Calculated properties

We ran SevenNet-0 (machine-learned potential) on hafnium germanate (space group C2/m) and found that its lowest optical phonon at the zone centre (negative if imaginary) is 80.03 cm⁻¹.
We ran GGA-PBE on Lu<sub>2</sub>YLaO<sub>6</sub> (space group Pm) and found that its mean electron mass is 0.56 m_e.
When YSc<sub>5</sub>N<sub>6</sub> (space group P4/mmm) is calculated with r²SCAN, the volume is 12 Å³/atom.
We ran GGA-PBEsol on wurtzite SiGe (space group P63mc) and found that its volume is 21 Å³/atom.
When ZnAl2O4 spinel (space group Fd-3m) (+3% biaxial strain in the (001) plane) is calculated with GGA-PBE, the theoretical smallest direct gap is 3.621 eV.
When GeSi<sub>2</sub>N<sub>4</sub> (space group Cc) ((010) plane strained biaxially by -1%) is calculated with GGA-PBE, the theoretical smallest direct gap is 3.315 eV.
We ran LAK on FeLa<sub>2</sub>NaO<sub>6</sub> (space group R-3) ((11-20) biaxial strain, ε<sub>∥</sub> = +2%, ε<sub>⊥</sub> = 0) (remark: doubtful) and found that its hole mass (harmonic mean over directions) is 3.217 m_e.
We ran r²SCAN on NiBe<sub>3</sub>NaF<sub>9</sub> (space group P-6c2) and found that its largest spin moment on one atom is 1.790 μB.